DFT results

Within optB88-vdW//rev-vdW-DF2, Si2Cl6 adsorbate on tetragonal MoSi2(112) (Si termination) precovered with N(CH3)2 at 3.2 nm⁻² (in-plane cell area 1.24 nm²) (remark: the same calculation in rev-vdW-DF2 missed its lab check on clean surfaces) is found to have an adsorbate binding energy (negative = attractive) of -0.81 eV and a change in adsorption energy relative to the clean surface (positive = weaker binding) of -0.08 eV.
AlH2Cl on aluminum-terminated D0₂₃-structured ZrAl3(110) was studied in rev-vdW-DF2 (remark: this method missed its lab check), where its adsorbate binding energy (negative = attractive) equals -2.14 eV and its formation energy w.r.t. Al(s) + HCl(g) + H2(g) equals -2.32 eV.
CO2 adsorption on clean P4_2/mnm SnO2(110) (molecular adsorption, coverage 0.78 nm⁻²) was studied in rev-vdW-DF2//r²SCAN+rVV10 (remark: depends on the slab's thickness), where its electronic adsorption energy ΔE_ads, exothermic negative equals -0.52 eV.
Within optB88-vdW//rev-vdW-DF2, Ir(CH2CHCH2)3 adsorbed on Ir(211) precovered with 2.2 CH2CHCH2 per nm² (1.82 nm² cell) (remark: the same calculation in rev-vdW-DF2 missed its lab check on clean surfaces) is found to have an adsorbate binding energy (negative = attractive) of -2.48 eV and a change in adsorption energy relative to the clean surface (positive = weaker binding) of 2.84 eV.
OH adsorbed on α-quartz SiO2(10-10) with 7.6 vicinal silanols per nm² (coverage 0.76 per nm², intact) was studied in rev-vdW-DF2//r²SCAN+rVV10 (remark: the same calculation in r2SCAN+rVV10 missed its lab check), where its electronic adsorption energy ΔE_ads, exothermic negative equals -0.60 eV.
CH3C(CH2)NCH2 adsorbed on Ni/Si-terminated NiSi(010) (axes b < a < c) was studied in r²SCAN+rVV10//rev-vdW-DF2 (remark: the same calculation in rev-vdW-DF2 missed its lab check), where its adsorbate binding energy (negative = attractive) equals -4.01 eV and its formation energy relative to CH4(g), NH3(g) and H2(g) equals 2.19 eV.
MoCl5 on CO-precovered Mo(110) (5.3 CO/nm²) (in-plane cell area 1.12 nm²) was studied in rev-vdW-DF2 (remark: this method missed its lab check on clean surfaces; an adsorbed state may be short-lived; it may split as it lands), where its adsorbate binding energy (negative = attractive) equals -5.70 eV and its change in adsorption energy relative to the clean surface (positive = weaker binding) equals 0.63 eV.
atomic nitrogen adsorbed on the GaAs(110) surface with one OH on each topmost Ga atom and one H on each topmost As atom (coverage of 0.74 × 10¹⁴ cm⁻²) was studied in ωB97M-V//r²SCAN+rVV10 (remark: not checked against measurements; the surface is metastable, as it has a lower form; at best metastable, as a reacted form is lower in r2SCAN+rVV10; a bond of the surface opens), where its electronic adsorption energy ΔE_ads, exothermic negative equals -3.00 eV and its adsorption energy with respect to 1/2 N2(g) equals 2.01 eV.